ordered MgS0.5Te0.5 in R3m, #160
functional: evGW0@r²SCAN
theoretical electronic band gap: 3.19 eV